Computed values

SnPtO4 (Cmmm), +0.75% biaxial strain in the (100) plane by rev-vdW-DF2 -> V/N 11.9 Å3/atom